Calculated properties

formula & system & functional & remark & result \\
\hline
NbRh on 4H-SiC(0001) & - & r²SCAN with HSE06 band edges & this method failed its lab check & electron Schottky barrier 1.18 eV; hole Schottky barrier 1.96 eV \\
film of Ni3Sn4 (001) on CuInSe2 (110) & - & r²SCAN+rVV10 with HSE06 band edges & this method failed a lab check: a barrier's change between two metals on one substrate & electron Schottky barrier -0.07 eV; hole Schottky barrier 0.81 eV \\
P4/nmm ZrSiS(001) on R-3m SrCeN2(10-14) & - & r²SCAN+rVV10 with HSE06 band edges & this method failed a lab check: a barrier's change between two metals on one substrate & electron Schottky barrier 1.54 eV; hole Schottky barrier 0.43 eV \\
film of TaN (11-20) [P-6m2] on NdBO3 (101) & - & r²SCAN+rVV10 with HSE06 band edges & this method failed a lab check: a barrier's change between two metals on one substrate; 4f levels left out & electron Schottky barrier 2.01 eV; hole Schottky barrier 4.41 eV \\
1L-SnS2 contacted by HfTe2 & - & r²SCAN+rVV10 with HSE06 band edges & this method failed a lab check: a barrier's change between two contacts, against spectra & electron Schottky barrier 0.267 eV; hole Schottky barrier 2.197 eV \\
F-terminated diamond (111) contacted by Hf & - & r²SCAN with HSE06 band edges & this method failed its lab check & electron Schottky barrier 0.73 eV; hole Schottky barrier 4.57 eV \\
Au(001) on MgSiN2(100) (β-NaFeO2 structure) & - & r²SCAN+rVV10 with HSE06 band edges & - & electron Schottky barrier 3.65 eV \\
Ir (001) on top of baddeleyite-structured ZrO2 (111) & - & r²SCAN+rVV10 with HSE06 band edges & - & electron Schottky barrier 1.86 eV \\
PtTe2 on 3C-SiC(001) & - & r²SCAN with HSE06 band edges & this method failed its lab check & electron Schottky barrier 0.28 eV; hole Schottky barrier 1.94 eV \\
a-Tb0.7La0.3O1.5 in contact with GaN & - & r²SCAN with hybrid band edges & a learned potential made the glass; this method failed a lab check: barrier for electrons; 4f levels left out & conduction band discontinuity (insulator relative to the semiconductor) 1.801 eV \\
Er3Si5(11-21)/Si(001) contact with B dopant atoms on interfacial Si sites & 1.69 x 10^14 cm^-2 & r2SCAN & another sort of site lies lower; a lone dopant may differ; an idealized interface; this method failed its lab check & Schottky barrier height for electrons 0.56 eV; Φ_Bp 0.22 eV \\
InGaP2 (001) contacted by Mo2N & - & r²SCAN with HSE06 band edges & this method failed its lab check & electron Schottky barrier 0.90 eV; hole Schottky barrier 0.84 eV \\
a-Hf0.6Dy0.4O1.8 in contact with 4H-SiC & - & r²SCAN with hybrid band edges & a learned potential made the glass; this method failed a lab check: barrier for electrons; 4f levels left out & conduction band discontinuity (insulator relative to the semiconductor) 0.59 eV \\
3C-SiC (001) contacted by YGa6 & - & r²SCAN with HSE06 band edges & this method failed its lab check & electron Schottky barrier 0.37 eV; hole Schottky barrier 1.85 eV \\
O-terminated diamond (110) contacted by Pt3Si & - & r²SCAN with HSE06 band edges & this method failed its lab check & electron Schottky barrier 3.82 eV; hole Schottky barrier 1.48 eV \\
Cr (110) on top of Li2SiO3 (100) & - & r²SCAN+rVV10 with HSE06 band edges & - & electron Schottky barrier 2.48 eV \\
film of Ni2Si (100) on BAs (110) & - & r²SCAN+rVV10 with HSE06 band edges & this method failed a lab check: a barrier's change between two metals on one substrate & electron Schottky barrier 1.34 eV; hole Schottky barrier 0.41 eV \\
Ag(111) on YAlO3(100) (orthorhombic perovskite structure) & - & r²SCAN+rVV10 with HSE06 band edges & - & electron Schottky barrier 3.37 eV \\
film of NbIr (110) on CaGa2As2 (10-14) & - & r²SCAN+rVV10 with HSE06 band edges & this method failed a lab check: a barrier's change between two metals on one substrate & electron Schottky barrier 0.78 eV; hole Schottky barrier -0.38 eV \\
Si (001) contacted by CaSi & - & r²SCAN with HSE06 band edges & this method failed its lab check & electron Schottky barrier 0.52 eV; hole Schottky barrier 0.60 eV \\
film of TaAs (001) on trigonal GeO2 (10-11) & - & r²SCAN+rVV10 with HSE06 band edges & this method failed a lab check: a barrier's change between two metals on one substrate & electron Schottky barrier 0.27 eV; hole Schottky barrier 5.17 eV \\
Ru (0001) on top of rutile-structured GeO2 (110) & - & r²SCAN+rVV10 with HSE06 band edges & - & electron Schottky barrier 1.17 eV \\
6H-SiC (0001) contacted by Hf2Pd & - & r²SCAN with HSE06 band edges & this method failed its lab check & electron Schottky barrier 0.63 eV; hole Schottky barrier 2.28 eV \\
film of VP (10-10) on MgSiN2 (100) & - & r²SCAN+rVV10 with HSE06 band edges & this method failed a lab check: a barrier's change between two metals on one substrate & electron Schottky barrier 3.18 eV; hole Schottky barrier 2.41 eV \\
film of Nb2B3 (010) on CuSbS2 (001) & - & r²SCAN+rVV10 with HSE06 band edges & this method failed a lab check: a barrier's change between two metals on one substrate & electron Schottky barrier 0.85 eV; hole Schottky barrier 0.79 eV \\
a-Zr0.9Al0.1O1.95 in contact with 4H-SiC & - & r²SCAN with hybrid band edges & a learned potential made the glass; this method failed a lab check: barrier for electrons & conduction band discontinuity (insulator relative to the semiconductor) 0.43 eV \\
Mo (110) on top of BeAl2O4 (100) & - & r²SCAN+rVV10 with HSE06 band edges & - & electron Schottky barrier 4.30 eV \\
diamond (110) contacted by Ti3Ga & - & r²SCAN with HSE06 band edges & this method failed its lab check & electron Schottky barrier 4.18 eV; hole Schottky barrier 1.12 eV \\
Pnnm CuSe2(010) on P63mc CdSe(10-10) & - & r²SCAN+rVV10 with HSE06 band edges & this method failed a lab check: a barrier's change between two metals on one substrate & electron Schottky barrier 0.61 eV; hole Schottky barrier 0.85 eV \\
4H-SiC (000-1) contacted by Be & - & r²SCAN with HSE06 band edges & this method failed its lab check & electron Schottky barrier 2.58 eV; hole Schottky barrier 0.56 eV \\
film of SrPd5 (10-10) on Cu2ZnGeSe4 (001) & - & r²SCAN+rVV10 with HSE06 band edges & this method failed a lab check: a barrier's change between two metals on one substrate & electron Schottky barrier 0.11 eV; hole Schottky barrier 0.68 eV \\
IrSi on Si(001), with segregated Au & - & r²SCAN with HSE06 band edges & this method failed its lab check & electron Schottky barrier 0.67 eV; hole Schottky barrier 0.45 eV \\